{"compound": "RhSc2CoTe2", "space_group": "Pm", "method": "r2SCAN", "Te 5s PDOS per atom integrated over occupied states": 1.7, "centre of gravity of the occupied Te 5s states with respect to the top of the valence band [eV]": -12.87, "Te 5p PDOS per atom integrated over occupied states": 4.4, "centre of gravity of the occupied Te 5p states with respect to the top of the valence band [eV]": -4.85}
{"compound": "In9Pd2La3", "space_group": "Immm", "method": "r2SCAN", "elastic shear modulus [GPa]": 33.2, "Young's modulus of elasticity [GPa]": 85.2, "negative ratio of transverse to axial strain": 0.28, "density [g/cc]": 7.94, "incompressibility K [GPa]": 64.0, "universal anisotropy": 0.67}
{"compound": "SnGe2Te3", "space_group": "Immm", "method": "r²SCAN+rVV10", "absorption cross section per unit volume of a small sphere in water from 400 to 700 nm [μm²/μm³]": 6.2, "absorption cross section per unit volume of a small sphere in water from 700 to 1350 nm [μm²/μm³]": 1.2}
{"compound": "Sr3SiO5", "space_group": "I4/mcm", "method": "r2SCAN", "elastic stiffness constant C11 [GPa]": 150, "elastic stiffness constant C12 [GPa]": 49.7, "elastic stiffness constant C13 [GPa]": 73.4, "elastic stiffness constant C33 [GPa]": 174, "elastic stiffness constant C44 [GPa]": 71.2, "elastic stiffness constant C66 [GPa]": 55.4}
{"compound": "UNa2Te2O10", "space_group": "C2/m", "method": "r2SCAN", "U 6d PDOS per atom integrated over occupied states": 1.7, "centre of gravity of the occupied U 6d states with respect to the top of the valence band [eV]": -3.40, "U 5f PDOS per atom integrated over occupied states": 2.6, "centre of gravity of the occupied U 5f states with respect to the top of the valence band [eV]": -1.84, "Te 5s PDOS per atom integrated over occupied states": 0.7, "centre of gravity of the occupied Te 5s states with respect to the top of the valence band [eV]": -9.32}
{"compound": "Pt3Rh3Hf2", "space_group": "Pmmm", "method": "r2SCAN", "orbital-resolved DOS at EF for Hf 5d (eV⁻¹ per Hf atom)": 0.15, "orbital-resolved DOS at EF for Rh 4d (eV⁻¹ per Rh atom)": 1.00, "orbital-resolved DOS at EF for Pt 5d (eV⁻¹ per Pt atom)": 0.58}
{"compound": "In6Mg6La", "space_group": "Immm", "method": "r2SCAN", "optical reflectivity R at 450 nm [%]": 74, "optical reflectivity R at 550 nm [%]": 72, "optical reflectivity R at 633 nm [%]": 72, "optical reflectivity R at 650 nm [%]": 72}
{"compound": "RuZr5", "space_group": "C2/m", "method": "r2SCAN", "optical dielectric constant (real part, 633 nm)": 0.08, "imaginary relative permittivity (2nk) at 633 nm": 24}
{"compound": "Ti2Pd2InAl", "space_group": "P-6m2", "method": "r2SCAN", "max. atomic-sphere spin moment ms [μ_B]": 0.55}
{"compound": "Fe15O16", "space_group": "C2/m", "method": "r²SCAN+U", "average net Bader charge per Fe atom [e]": 1.47, "average net Bader charge per O atom [e]": -1.38}
{"compound": "WTa5", "space_group": "C2/m", "method": "r2SCAN", "interband contribution to ε2 at 0.5 eV": 69, "interband contribution to ε2 at 0.75 eV": 42, "interband contribution to ε2 at 1 eV": 18, "interband contribution to ε2 at 1.25 eV": 11, "interband contribution to ε2 at 1.5 eV": 9.3, "interband contribution to ε2 at 2 eV": 11}
{"compound": "LuLiOSe", "space_group": "P4/nmm", "method": "r2SCAN", "average atomic basin volume of lithium from Bader analysis [Å3]": 3.4, "average atomic basin volume of lutetium from Bader analysis [Å3]": 13.2, "average atomic basin volume of oxygen from Bader analysis [Å3]": 12.2, "average atomic basin volume of selenium from Bader analysis [Å3]": 36.0}